Calculated properties

Q: What does r2SCAN+rVV10 give for MnPS3 (space group No. 148)?
A: The average Bader volume per Mn atom is 11.6 Å³, the average Bader volume per P atom is 10.9 Å³ and the average Bader volume per S atom is 26.4 Å³.

Q: What does DFT (r2SCAN) give for Ca4ZnGa3 (space group No. 25)?
A: The average Bader volume per Ca atom is 16.2 Å³, the average Bader volume per Zn atom is 33.7 Å³ and the average Bader volume per Ga atom is 35.9 Å³.

Task: estimate the r2SCAN+rVV10 result for BaPtCl4 (space group I-4m2).
Answer: average Bader volume per Ba atom 25.9 Å³, average Bader volume per Pt atom 26.5 Å³ and average Bader volume per Cl atom 30.8 Å³

Task: estimate the r2SCAN+rVV10 result for Ga2SnBi2 (space group I4/mmm).
Answer: average Bader volume per Ga atom 20.4 Å³, average Bader volume per Sn atom 26.9 Å³ and average Bader volume per Bi atom 30.5 Å³

Q: What does DFT (r2SCAN) give for KYO2 (space group No. 166)?
A: The average Bader volume per K atom is 18.5 Å³, the average Bader volume per Y atom is 12.8 Å³ and the average Bader volume per O atom is 16.4 Å³.

Task: estimate the r2SCAN+rVV10 result for Cs5I4Cl (space group Immm).
Answer: average Bader volume per Cs atom 42.0 Å³, average Bader volume per I atom 63.1 Å³ and average Bader volume per Cl atom 43.5 Å³

Q: What does DFT (r2SCAN) give for NiZn4 (space group No. 87)?
A: The average Bader volume per Ni atom is 13.2 Å³ and the average Bader volume per Zn atom is 12.8 Å³.

Task: estimate the DFT (r2SCAN) result for Ag2ZnGa2 (space group No. 36).
Answer: average Bader volume per Ag atom 18.6 Å³, average Bader volume per Zn atom 14.9 Å³ and average Bader volume per Ga atom 16.4 Å³

Task: estimate the DFT (r2SCAN) result for Mg4HfPt15 (space group No. 123).
Answer: average Bader volume per Mg atom 4.9 Å³, average Bader volume per Hf atom 11.1 Å³ and average Bader volume per Pt atom 18.4 Å³

Q: What does DFT (r2SCAN) give for Sr3BiO6 (space group No. 148)?
A: The average Bader volume per Sr atom is 17.6 Å³, the average Bader volume per Bi atom is 12.3 Å³ and the average Bader volume per O atom is 16.6 Å³.

Q: What does DFT (r2SCAN) give for La2Pd6Sb (space group No. 12)?
A: The average Bader volume per La atom is 21.1 Å³, the average Bader volume per Pd atom is 19.5 Å³ and the average Bader volume per Sb atom is 21.4 Å³.

Q: What does DFT (r2SCAN) give for Cu4CoS4 (space group No. 121)?
A: The average Bader volume per Cu atom is 12.7 Å³, the average Bader volume per Co atom is 10.6 Å³ and the average Bader volume per S atom is 21.5 Å³.

Task: estimate the DFT (r2SCAN) result for Pd6GaSb (space group P4/mmm).
Answer: average Bader volume per Pd atom 15.7 Å³, average Bader volume per Ga atom 12.3 Å³ and average Bader volume per Sb atom 16.7 Å³

Q: What does DFT (r2SCAN) give for LaAu4Al4 (space group No. 137)?
A: The average Bader volume per La atom is 23.2 Å³, the average Bader volume per Au atom is 29.3 Å³ and the average Bader volume per Al atom is 8.4 Å³.

Task: estimate the r2SCAN+U result for Na3V3O8 (space group No. 12).
Answer: average Bader volume per Na atom 8.6 Å³, average Bader volume per V atom 7.7 Å³ and average Bader volume per O atom 15.9 Å³

Task: estimate the DFT (r2SCAN) result for NaTlHfF6 (space group No. 163).
Answer: average Bader volume per Na atom 8.3 Å³, average Bader volume per Tl atom 32.8 Å³, average Bader volume per Hf atom 9.8 Å³ and average Bader volume per F atom 18.1 Å³

Task: estimate the DFT (r2SCAN) result for MnFe14Ir (space group Cmmm).
Answer: average Bader volume per Mn atom 11.3 Å³, average Bader volume per Fe atom 11.8 Å³ and average Bader volume per Ir atom 19.0 Å³

Q: What does DFT (r2SCAN) give for La2NiGa7 (space group No. 99)?
A: The average Bader volume per La atom is 22.6 Å³, the average Bader volume per Ni atom is 16.4 Å³ and the average Bader volume per Ga atom is 19.0 Å³.

Q: What does DFT (r2SCAN) give for Cr3CoB3 (space group No. 63)?
A: The average Bader volume per Cr atom is 8.9 Å³, the average Bader volume per Co atom is 10.2 Å³ and the average Bader volume per B atom is 8.0 Å³.

Task: estimate the DFT (r2SCAN) result for WFe4Ni (space group F-43m).
Answer: average Bader volume per W atom 15.8 Å³, average Bader volume per Fe atom 10.9 Å³ and average Bader volume per Ni atom 12.2 Å³

Task: estimate the DFT (r2SCAN) result for AgAsF6 (space group No. 163).
Answer: average Bader volume per Ag atom 20.4 Å³, average Bader volume per As atom 5.1 Å³ and average Bader volume per F atom 14.3 Å³

Task: estimate the DFT (r2SCAN) result for Hf2NbMn (space group No. 123).
Answer: average Bader volume per Hf atom 17.6 Å³, average Bader volume per Nb atom 21.8 Å³ and average Bader volume per Mn atom 19.4 Å³

Task: estimate the DFT (r2SCAN) result for GaAlAsP (space group No. 160).
Answer: average Bader volume per Ga atom 15.6 Å³, average Bader volume per Al atom 6.8 Å³, average Bader volume per As atom 35.0 Å³ and average Bader volume per P atom 29.0 Å³

Q: What does DFT (r2SCAN) give for Pd3Zn (space group Pm-3m)?
A: The average Bader volume per Pd atom is 15.6 Å³ and the average Bader volume per Zn atom is 11.2 Å³.

Task: estimate the DFT (r2SCAN) result for BaPd2InSi (space group No. 129).
Answer: average Bader volume per Ba atom 24.5 Å³, average Bader volume per Pd atom 22.7 Å³, average Bader volume per In atom 22.9 Å³ and average Bader volume per Si atom 16.9 Å³

Task: estimate the DFT (r2SCAN) result for Ni2B (space group No. 70).
Answer: average Bader volume per Ni atom 9.4 Å³ and average Bader volume per B atom 6.8 Å³

Task: estimate the r2SCAN+rVV10 result for BaSrOTe (space group No. 129).
Answer: average Bader volume per Ba atom 28.7 Å³, average Bader volume per Sr atom 18.4 Å³, average Bader volume per O atom 17.0 Å³ and average Bader volume per Te atom 52.7 Å³

Q: What does DFT (r2SCAN) give for minium (Pb3O4)?
A: The average Bader volume per Pb atom is 23.4 Å³ and the average Bader volume per O atom is 15.3 Å³.

Q: What does r2SCAN+rVV10 give for FeMo2O8(O2) (space group No. 2)?
A: The average Bader volume per Fe atom is 8.3 Å³, the average Bader volume per Mo atom is 9.2 Å³ and the average Bader volume per O atom is 14.5 Å³.

Task: estimate the DFT (r2SCAN) result for HfVPt6 (space group No. 123).
Answer: average Bader volume per Hf atom 11.2 Å³, average Bader volume per V atom 9.4 Å³ and average Bader volume per Pt atom 17.2 Å³

Q: What does DFT (r2SCAN) give for CaV2TeO8 (space group No. 12)?
A: The average Bader volume per Ca atom is 12.4 Å³, the average Bader volume per V atom is 7.8 Å³, the average Bader volume per Te atom is 13.4 Å³ and the average Bader volume per O atom is 16.9 Å³.

Q: What does DFT (r2SCAN) give for Dy4RhIn (space group No. 216)?
A: The average Bader volume per Dy atom is 22.5 Å³, the average Bader volume per Rh atom is 31.7 Å³ and the average Bader volume per In atom is 34.3 Å³.